Computed values

r2SCAN+rVV10 gives the band of the Si-O stretch of OH bonded to Si (the higher in wavenumber of 2 such; one mode per cell) at the reacting site after the step O-SiMe3* + ZrCp(NMe2)3 → O-Zr(C5H5)(NMe2)2* + SiMe3(NMe2) (earlier: SiMe3(NMe2) binds at O-H and loses NMe2 as HNMe2) on α-cristobalite SiO2(101) with 4.9 single silanols per nm² (1.6 nm² cell) (remark: not checked against measurements; the product may have lower forms) an infrared intensity (per cell, field normal to the surface) of 59 km/mol.